Li2CuBr2Cl (space group P-3m1, no. 164); r2SCAN+rVV10; magnetic moment 0.00 μB/atom
Cs2MnBr6 (space group Fm-3m, no. 225); r2SCAN+U+rVV10; magnetic moment 0.00 μB/atom
In3AsTe2I2 (space group P3m1, no. 156); r2SCAN+rVV10; magnetic moment 0.00 μB/atom
ordered Rb0.5K0.5H (space group R-3m, no. 166); r2SCAN meta-GGA; magnetic moment 0.00 μB/atom
Cs2GeBrCl3 (space group Cm, no. 8); r2SCAN+rVV10; magnetic moment 0.00 μB/atom
BaN2 (space group C2/m, no. 12); r2SCAN+D3; magnetic moment 0.00 μB/atom
In2O2(CO3) (space group Cm, no. 8); r2SCAN meta-GGA; magnetic moment 0.00 μB/atom
CsAgI2 (space group Cmcm); r2SCAN+rVV10; magnetic moment 0.00 μB/atom